Ga2GeTe in I-42d, tetragonal was studied in HSEsol+SOC, where its cell volume per atom equals 25.9 Å³/atom.
Within PET-MAD-S 1.6 (machine-learned potential), AuInSn in P2/m is found to have a cell volume per atom of 23.5 Å³/atom.
Al2Se2Te in I41md, tetragonal was studied in DFT-LDA (remark: doubtful: it includes the strain energy of another functional's geometry), where its formation enthalpy equals -0.67 eV atom⁻¹.
Cd6Se2TeS3 in P1, triclinic was studied in Stillinger-Weber (force field) (remark: without LO-TO splitting), where its maximum zone-center phonon frequency (no LO-TO splitting) equals 361 cm^-1.
cobalt phosphoselenide in Pmn21, orthorhombic was studied in MACE-MPA-0 (machine-learned potential), where its lowest zone-centre optic mode frequency (negative when imaginary) equals 135.4 cm^-1.
Ga2SiTe in I-42d, tetragonal was studied in r²SCAN, where its lowest zone-centre optic mode frequency (negative when imaginary) equals 65.03 cm^-1, its lattice thermal conductivity at 300 K, averaged over x, y and z equals 11.91 W/(m K) and its lattice thermal conductivity perpendicular to the c axis at 300 K equals 11.92 W/(m K).
Sn2CuNiCo in P3m1, trigonal was studied in r²SCAN, where its cell volume per atom equals 15.5 Å³/atom.
delafossite silver aluminum oxide in R-3m, rhombohedral was studied in PET-OMAD-S (machine-learned potential), where its C44 equals 20.38 GPa and its Poisson's ratio from the Hill-averaged bulk and shear moduli equals 0.330.
CoHfSrAs2 in I-4m2, tetragonal was studied in vdW-DF2, where its cell volume per atom equals 23.4 Å³/atom.
GaInScN3 in P3m1, trigonal (at 3 GPa) was studied in GW (G0W0@HSE06), where its calculated Eg (direct) equals 3.107 eV.
PdZr8 in I4/mmm, tetragonal was studied in r²SCAN (remark: without LO-TO splitting), where its maximum zone-center phonon frequency (no LO-TO splitting) equals 188 cm^-1.
AlB2N2P in I-4m2, tetragonal (-3% uniaxial strain along [110]) was studied in HSE, where its calculated Eg (direct) equals 2.216 eV.
Cr8NbTa3 in P-4m2, tetragonal was studied in PET-OMat-S (machine-learned potential), where its speed of sound (shear waves, polycrystal) equals 2.600 km s⁻¹ and its Debye characteristic temperature from elastic data equals 362.8 K.
PdAgNi2Ti8 in I4/mmm, tetragonal was studied in r2SCAN+rVV10, where its cell volume per atom equals 15.4 Å³/atom.
SnNi in P63/mmc, hexagonal (on the lattice of IrSn) was studied in r²SCAN, where its average DOS within approximately ±0.2 eV of the Fermi level equals 0.597 states/eV per atom, its spin polarization near the Fermi level equals -9.86 % and its largest atomic spin magnetic moment equals 0.115 μ_B.
TaAu4 in I4/m was studied in r²SCAN, where its cell volume per atom equals 17.3 Å³/atom.